formula; symmetry; case; experimental value; theory; remark; net moment [μB/atom]
HfO6Pb2Ru; I4/m, No. 87; -; -; GGA-PBE; -; 0.2
Co4Fe3Ni2Si3; P-3m1, No. 164; -; -; RPBE; -; 1.2
Co4LuY; F-43m, No. 216; -2% uniaxial strain along [110]; -; GGA-PBE; -; 0.6
Cu6Ga2Gd3; Im-3m, No. 229; -; -; PBE+U; -; 2.0
O2V(R); -; -2% uniaxial strain along [001]; -; r2SCAN+rVV10; -; 0.3
Br4MgMn; -; isolated sheet; -; HSE03; -; 0.8
FeNbSe4; P-6m2; -; -; GGA-PBE; doubtful: the run may have ended in a false, metastable or unconverged electronic or spin state; 0.0
Bi2FeO6Sc; C2/m, No. 12; on the lattice of RuBi2FeO6; -; r2SCAN meta-GGA; -; 0.2
NbO4V; Cmmm, No. 65; -; -; GGA-PBE; -; 0.3
MoReTe4; P-6m2, No. 187; -; -; DFT-LDA; -; 0.0
O3RuSr; I4/mcm, No. 140; +2.4% uniaxial strain along [100], other dimensions held; unstrained O3RuSr (orthorhombic perovskite, Pnma): saturation moment per atom 0.28 μB; r2SCAN meta-GGA; -; 0.4
C4CrNbTa4; C2/m, No. 12; -; -; GGA-PBE; -; 0.2